Calculated properties

PBEsol predicts that Sc2BiAlO6 (R3) has a volume of 11 Å3/atom.

PET-OMat-S (machine-learned potential) gives Li3Ni3AgO8 (R-3m) (at 5 GPa) a volume of 9 Å3/atom.